{"formula": "CdIn₁₀GeTe₁₂Se₆", "sg": "P1", "xc": "HSE06 hybrid DFT", "calculated band gap [eV]": 1.14}
{"formula": "Ta6MoN7", "sg": "P-62m", "xc": "r2SCAN meta-GGA", "shear modulus [GPa]": 179, "Young's modulus [GPa]": 455}
{"formula": "TmI3", "sg": "Cmcm", "xc": "r2SCAN+rVV10", "formation energy [eV/atom]": -1.53, "experiment": "TmI3 (β): formation enthalpy = -137.8 kcal/mol (298 K)"}
{"formula": "Ti₃CuAu₂(010) slab", "sg": "Pmma", "xc": "r2SCAN meta-GGA", "surface energy [J/m2]": 1.69}
{"formula": "orthorhombic La₂TiO₅", "xc": "r2SCAN+U", "net magnetic moment [μB/atom]": 0.00}
{"formula": "Be2ZnH6", "sg": "Ibam", "xc": "HSE06 hybrid DFT", "formation energy [eV/atom]": -0.02}
{"formula": "Sr₄ON(111) slab", "sg": "P2/m", "xc": "r2SCAN meta-GGA", "work function [eV]": 2.31}
{"formula": "Ti₃C₂As", "sg": "P6₃/mmc", "xc": "r2SCAN meta-GGA", "volume [Å³/atom]": 12.2}
{"formula": "CaAg2GeS4", "sg": "I-42m", "xc": "r2SCAN meta-GGA", "density [g/cm³]": 3.98, "energy above competing phases [meV/atom]": 47, "cohesive energy [eV/atom]": 3.74}
{"formula": "Pb3O2(OH)2", "sg": "I-4", "xc": "vdW-DF-cx", "density [g/cm³]": 6.27, "energy above competing phases [meV/atom]": 39, "experiment": "Pb3O2(OH)2 (P-421c): density = 7.41 g/cm³"}
{"formula": "Sr₅Ge₃H", "sg": "I4/mcm", "xc": "r2SCAN meta-GGA", "shear modulus [GPa]": 25, "Young's modulus [GPa]": 61}
{"formula": "Cd₇InP₁₆", "sg": "P1", "case": "non-spin-polarized", "xc": "r2SCANh", "density [g/cm³]": 4.13}
{"formula": "ScSe", "sg": "P63/mmc", "xc": "r2SCAN meta-GGA", "shear modulus [GPa]": 53, "Young's modulus [GPa]": 131}
{"formula": "BaPbAl₄B₄O₁₄", "sg": "Amm2", "xc": "r2SCAN meta-GGA", "volume [Å³/atom]": 11.7}
{"formula": "HgGeSiO₅(100) slab", "sg": "C2/c", "xc": "r2SCAN meta-GGA", "surface energy [J/m2]": 0.53}
{"formula": "ScPt₃", "sg": "P6₃/mmc", "xc": "r2SCAN meta-GGA", "bulk modulus [GPa]": 212}
{"formula": "CsKSiAs2", "sg": "C2/m", "case": "(100) surface", "xc": "r2SCAN+rVV10", "remark": "about 0.7 eV less on a face of like energy", "semilocal ionisation energy [eV]": 2.31, "semilocal electron affinity [eV]": 1.11}
{"formula": "Tl₄CaTe₃", "sg": "I4/mcm", "xc": "HSE06 hybrid DFT", "calculated least direct gap [eV]": 0.97, "calculated band gap with spin-orbit coupling [eV]": 0.22}
{"formula": "Zr₂Ge(101) slab", "sg": "I4/mcm", "xc": "r2SCAN meta-GGA", "work function [eV]": 3.36}
{"formula": "Sr3Sc2O5Te", "sg": "P4/mmm", "xc": "HSE06 hybrid DFT", "calculated band gap [eV]": 3.17}
{"formula": "Mg2SnO4", "sg": "P4122", "xc": "r2SCAN meta-GGA", "density [g/cm³]": 4.77, "energy above competing phases [meV/atom]": -9, "cohesive energy [eV/atom]": 5.07, "experiment": "Mg2SnO4 (spinel, Fd-3m): density = 4.864 g/cm³ (X-ray density)"}
{"formula": "Li₂Ca₂ZnGeAs₄", "sg": "C2/m", "xc": "r2SCAN meta-GGA", "density [g/cm³]": 4.19, "energy above competing phases [meV/atom]": 11, "cohesive energy [eV/atom]": 3.25, "states at Fermi level [per eV per atom]": 0.02}
{"formula": "CaCd₂Zn₃", "sg": "Cmmm", "xc": "r2SCAN meta-GGA", "calculated band gap [eV]": 0.00}
{"formula": "SrCa₃Ti₄O₁₂", "sg": "Pm", "xc": "G0W0 with spin-orbit coupling", "calculated band gap [eV]": 4.21}
{"formula": "AuMo2N3", "sg": "P-6m2", "xc": "r2SCAN meta-GGA", "volume [Å³/atom]": 11.3}
{"formula": "CsK2SnBS5", "sg": "P-1", "xc": "r2SCAN+rVV10", "formation energy [eV/atom]": -1.07}
{"formula": "Si₁₈S₃₅", "sg": "P1", "xc": "r2SCAN+rVV10", "formation energy [eV/atom]": -0.70}
{"formula": "Ti₇NbN₈", "sg": "Fm3̄m", "case": "neutral N-site vacancy", "xc": "r2SCAN meta-GGA", "change of the net moment by a vacancy [μB]": 0.00}
{"formula": "Nb₃Te₄(101̄0) slab", "sg": "P6₃/m", "xc": "r2SCAN meta-GGA", "surface energy [J/m2]": 0.49}
{"formula": "Y2PdSn6", "sg": "Cmmm", "xc": "r2SCAN meta-GGA", "bulk modulus [GPa]": 68}
{"formula": "NiRhBi₄", "sg": "P2/m", "xc": "r2SCAN meta-GGA", "bulk modulus [GPa]": 85}
{"formula": "BaO₂ (barium peroxide)", "sg": "Pa3̄", "case": "(302) face", "xc": "r2SCAN+rVV10", "remark": "perhaps lowered by a distortion", "surface energy [J/m2]": 0.36}